Simulation summary

[AMSET without the carriers' screening of phonons (r2SCAN's bands fitted to HSE06's, with spin-orbit coupling)] monoclinic CuLa₃O₆ (space group P2/m): Fröhlich scattering fraction for electrons in the impurity-free crystal at room temperature = 97 %, best-to-worst-axis S²σ ratio at room temperature from AMSET, at the electron concentration that maximizes the best-axis S²σ = 126.6, maximum n-type power factor along the best axis at room temperature (AMSET) = 5.7 μW/(cm K²), AMSET n-type conductivity at room temperature for n = 10¹⁹ cm⁻³ = 11 S/cm, electron mobility at n = 10¹⁹ cm⁻³ and 300 K (AMSET) = 7 cm²/Vs
[AMSET without the carriers' screening of phonons (r2SCAN's bands fitted to HSE06's, with spin-orbit coupling)] Sc4C3 (space group I-43d): Fröhlich scattering fraction for electrons in the impurity-free crystal at room temperature = 88 %, best-to-worst-axis S²σ ratio at room temperature from AMSET, at the electron concentration that maximizes the best-axis S²σ = 1.0, maximum n-type power factor along the best axis at room temperature (AMSET) = 16.3 μW/(cm K²), AMSET n-type conductivity at room temperature for n = 10¹⁹ cm⁻³ = 254 S/cm, electron mobility at n = 10¹⁹ cm⁻³ and 300 K (AMSET) = 158 cm²/Vs
[AMSET without the carriers' screening of phonons (r2SCAN's bands fitted to HSE06's, with spin-orbit coupling)] monoclinic Cd₄GeSe₆ (space group Cc): Fröhlich scattering fraction for electrons in the impurity-free crystal at room temperature = 98 %, best-to-worst-axis S²σ ratio at room temperature from AMSET, at the electron concentration that maximizes the best-axis S²σ = 1.1, maximum n-type power factor along the best axis at room temperature (AMSET) = 2.2 μW/(cm K²), AMSET n-type conductivity at room temperature for n = 10¹⁹ cm⁻³ = 168 S/cm, electron mobility at n = 10¹⁹ cm⁻³ and 300 K (AMSET) = 105 cm²/Vs
[AMSET without the carriers' screening of phonons (r2SCAN's bands fitted to HSE06's, with spin-orbit coupling)] monoclinic AgTl₃Te₂ (space group P2₁/c): Fröhlich scattering fraction for electrons in the impurity-free crystal at room temperature = 98 %, best-to-worst-axis S²σ ratio at room temperature from AMSET, at the electron concentration that maximizes the best-axis S²σ = 1.5, maximum n-type power factor along the best axis at room temperature (AMSET) = 22.7 μW/(cm K²), AMSET n-type conductivity at room temperature for n = 10¹⁹ cm⁻³ = 324 S/cm, electron mobility at n = 10¹⁹ cm⁻³ and 300 K (AMSET) = 202 cm²/Vs
[AMSET without the carriers' screening of phonons (r2SCAN's bands fitted to HSE06's, with spin-orbit coupling)] stannite-type AZTS: Fröhlich scattering fraction for electrons in the impurity-free crystal at room temperature = 89 %, best-to-worst-axis S²σ ratio at room temperature from AMSET, at the electron concentration that maximizes the best-axis S²σ = 1.2, maximum n-type power factor along the best axis at room temperature (AMSET) = 3.6 μW/(cm K²), AMSET n-type conductivity at room temperature for n = 10¹⁹ cm⁻³ = 251 S/cm, electron mobility at n = 10¹⁹ cm⁻³ and 300 K (AMSET) = 157 cm²/Vs
[AMSET without the carriers' screening of phonons (r2SCAN's bands fitted to HSE06's, with spin-orbit coupling)] rhombohedral InBi₃S₆ (space group R3m): Fröhlich scattering fraction for electrons in the impurity-free crystal at room temperature = 87 %, best-to-worst-axis S²σ ratio at room temperature from AMSET, at the electron concentration that maximizes the best-axis S²σ = 301.7, maximum n-type power factor along the best axis at room temperature (AMSET) = 4.0 μW/(cm K²), AMSET n-type conductivity at room temperature for n = 10¹⁹ cm⁻³ = 92 S/cm, electron mobility at n = 10¹⁹ cm⁻³ and 300 K (AMSET) = 58 cm²/Vs